Simulation summary

HSE06 gives PbMg4SiO8 (P3m1) a computed band gap of 3.74 eV.